Calculated properties

| formula | case | theory | remark | net growth per cycle of platinum at a deposition temperature of 100 °C [atoms/nm²] | net growth per cycle of silicon at a deposition temperature of 100 °C [atoms/nm²] | net growth per cycle of platinum at a deposition temperature of 200 °C [atoms/nm²] | net growth per cycle of silicon at a deposition temperature of 200 °C [atoms/nm²] | net growth per cycle of platinum at a deposition temperature of 300 °C [atoms/nm²] | net growth per cycle of silicon at a deposition temperature of 300 °C [atoms/nm²] |
|---|---|---|---|---|---|---|---|---|---|
| thermal PtSi ALD on PtSi(011) (Si termination, b < a < c) with Pt(PF$_3$)$_4$ precursor followed by SiH$_2$Cl$_2$ co-reactant | doses: 10 Pa for 2 s then 100 Pa for 10 s, with 5 s purges | a mean-field microkinetic model on RPBE//rev-vdW-DF2 (worse than guessing on published processes) | this model missed its lab check; growth from the precursor alone may be false; saturation is unsure, as dense layers rebuild the surface; no growth of PtSi; that may be false, as this functional puts deposition too far uphill | 0.00 | 0.00 | 0.00 | 0.00 | 0.00 | 0.00 |